When Hf1 Si1 W1 (Pnma) is calculated with HSEsol, the density of states within about 0.4 eV of the Fermi level is 0.302 states/eV per atom. When Sb substituting for Fe (15-fold site) in Fe5Si3 (P63/mcm) (1 in 20) is calculated with r2SCAN+rVV10, the density of states within about 0.4 eV of the Fermi level is 0.606 states/eV per atom, the spin polarisation near the Fermi level is -48.93 % and the largest spin moment on one atom is 2.333 μB. When a neutral platinum vacancy defect (Vac_Pt) (4-fold site) in Ca2 Pt3 Rh1 Si4 (P-4m2) (supercell size: 40 atoms) is calculated with HSE06 hybrid DFT, the density of states within about 0.4 eV of the Fermi level is 0.320 states/eV per atom. We ran HISS on C1 Ge3 Mo5 (P63/mcm) and found that its density of states within about 0.4 eV of the Fermi level is 0.476 states/eV per atom. We ran HSE06 hybrid DFT on Al4 Co2 Ta1 Ti1 (Pmm2) and found that its density of states within about 0.4 eV of the Fermi level is 0.263 states/eV per atom. We ran optB88-vdW on Al1 Cu1 Pd1 Zn1 (P4mm) and found that its density of states within about 0.4 eV of the Fermi level is 0.262 states/eV per atom. We ran SCAN+rVV10 on Ag1 In5 Y1 (P4/mmm) and found that its density of states within about 0.4 eV of the Fermi level is 0.381 states/eV per atom. We ran HSE06 hybrid DFT on a cadmium atom occupying a zinc lattice site (Cd_Zn) (next to 2 Au, 6 Mg and 2 Zn) in Au2 Mg3 Zn4 (C2/m) (site fraction 1/16) and found that its density of states within about 0.4 eV of the Fermi level is 0.221 states/eV per atom. We ran MGGAC on Al2 C3 Mo2 Ti3 (R3m) and found that its density of states within about 0.4 eV of the Fermi level is 0.421 states/eV per atom. We ran BLYP on Sn3Ge3Si2 (Pm) and found that its density of states within about 0.4 eV of the Fermi level is 0.069 states/eV per atom. When a neutral platinum vacancy defect (Vac_Pt) (site 4 of 5) in Fe1 Mo1 Pt14 (P4/mmm) (supercell size: 32 atoms) is calculated with r2SCAN+rVV10, the density of states within about 0.4 eV of the Fermi level is 0.949 states/eV per atom, the spin polarisation near the Fermi level is 2.09 %, the net spin moment of the cell is 9.447 μB and the largest spin moment on one atom is 3.592 μB. We ran MS0 on a gallium atom occupying a germanium lattice site (Ga_Ge) in B1 Co6 Ge2 (P-62m) (site fraction 1/6) and found that its density of states within about 0.4 eV of the Fermi level is 0.447 states/eV per atom, its spin polarisation near the Fermi level is -58.66 %, its net spin moment of the cell is 24.44 μB and its largest spin moment on one atom is 1.526 μB.